{"compound": "tetragonal ZnBeGe2As4", "space_group": "I-42m", "method": "r2SCAN", "remark": "without LO-TO splitting", "highest zone-center phonon frequency [cm-1]": 522}
{"compound": "cubic CaAlF6 (calcium aluminum fluoride)", "space_group": "Fm-3m", "system": "-0.75% axial strain in the [111] direction", "method": "vdW-DF-cx", "volume [Å³/atom]": 16.9}
{"compound": "tetragonal SrGaAlS4 (strontium gallium aluminum sulfide)", "space_group": "P4/nbm", "method": "PET-OMat-S (machine-learned potential)", "elastic constant C44 [GPa]": 18.13, "Poisson's ratio (Hill average)": 0.251, "longitudinal speed of sound in a polycrystal [km/s]": 4.452, "transverse speed of sound in a polycrystal [km/s]": 2.568, "elastic Debye temperature [K]": 293.1}
{"compound": "monoclinic TlNbO4 (thallium niobium oxide)", "space_group": "P2/c", "method": "PBEsol", "mean electron effective mass [m_e]": 0.88}
{"compound": "tetragonal MgHgZn2Se4 (magnesium mercury zinc selenide)", "space_group": "P-4m2", "method": "PBEsol", "calculated band gap [eV]": 0.68}
{"compound": "Ba2AgAs", "space_group": "Fm-3m", "method": "r2SCAN", "density [g/cm³]": 5.866, "mean distance to the nearest neighbour [Å]": 3.478, "lattice constant a [Å]": 8.031, "mean distance from the Ba site to its 8 nearest neighbours [Å]": 3.478}
{"compound": "rhombohedral BeZnS2 (beryllium zinc sulfide)", "space_group": "R3m", "method": "MACE-MPA-0 (machine-learned potential)", "volume [Å³/atom]": 17.3}
{"compound": "monoclinic Au2CdGeS2Se2", "space_group": "C2", "method": "HSE12", "calculated band gap [eV]": 2.31}
{"compound": "orthorhombic In3PAsBi", "space_group": "Imm2", "method": "PBEsol", "volume [Å³/atom]": 30.1}
{"compound": "orthorhombic CdHg2Se3 (cadmium mercury selenide)", "space_group": "Cmc21", "method": "AM05", "formation energy [eV/atom]": -0.39}
{"compound": "tetragonal MgY2ScN (magnesium yttrium scandium nitride)", "space_group": "P4/mmm", "method": "HSE06", "elastic constant C33 [GPa]": 154.5, "elastic constant C44 [GPa]": 76.88, "Poisson's ratio (Hill average)": 0.207, "longitudinal speed of sound in a polycrystal [km/s]": 6.355, "transverse speed of sound in a polycrystal [km/s]": 3.861, "elastic Debye temperature [K]": 456.6}
{"compound": "CuBOSe", "space_group": "Cc", "system": "at 3 GPa", "method": "PBEsol", "lattice constant a [Å]": 6.672, "lattice constant b [Å]": 8.335, "lattice constant c [Å]": 4.264, "density [g/cm³]": 5.759, "mean distance to the nearest neighbour [Å]": 1.800, "shortest distance from B to its first shell of neighbours [Å]": 1.405}